Computed values

MACE-MPA-0 (machine-learned potential) run on Pt3GeSi (space group Cmcm) finished: formation energy per atom = -0.54 eV/atom
PET-OMat-S (machine-learned potential) run on InGa2AlP4 (space group Cm) finished: formation energy per atom = -0.40 eV/atom
MACE-MPA-0 (machine-learned potential) run on Pb2SSe (space group Imma) finished: formation energy per atom = -0.56 eV/atom
PET-MAD-S 1.6 (machine-learned potential) run on Sn3As4 (space group Fd-3m) finished: formation energy per atom = 0.12 eV/atom
PW91 run on HfTi2C2N (space group P-3m1) (remark: doubtful: it includes the strain energy of another functional's geometry) finished: formation energy per atom = -1.18 eV/atom
PET-OMat-S (machine-learned potential) run on Hf2Nb3N5 (space group R-3m) finished: formation energy per atom = -1.30 eV/atom
PBE+D2 run on ScGe2SbTe5 (space group P3m1) (remark: doubtful: it includes the strain energy of another functional's geometry) finished: formation energy per atom = -0.39 eV/atom
MACE-MPA-0 (machine-learned potential) run on In2GaAlS5O (space group Cm) finished: formation energy per atom = -0.83 eV/atom
PBEsol run on Ge2SeTe (space group P3m1) finished: formation energy per atom = -0.17 eV/atom
MACE-MPA-0 (machine-learned potential) run on InGaAl2O6 (space group Cm) finished: formation energy per atom = -2.46 eV/atom
PBEsol run on AgPtCu2Al8 (space group C222) (remark: doubtful: it includes the strain energy of another functional's geometry) finished: formation energy per atom = -0.26 eV/atom
SevenNet-0 (machine-learned potential) run on LiSrLaSn3O9 (space group P3m1) finished: formation energy per atom = -2.10 eV/atom